First-principles data

PET-OMat-S+D3(BJ) (machine-learned potential) gives In2GaSe3 (space group C2/m) a bulk modulus K of 25 GPa.
r²SCAN gives GaInO$_7$Zn$_4$ (space group P6$_3$/mmc) (-1.2% biaxial strain parallel to (0001)) a low-frequency dielectric constant of 10.0.
HSE gives Ru$_3$V$_2$Zn (space group P4/mmm) a bulk modulus K of 243 GPa.
mBEEF gives Hg$_2$PbS$_4$Zn (space group I$\bar{4}$2m) a theoretical bandgap of 1.00 eV.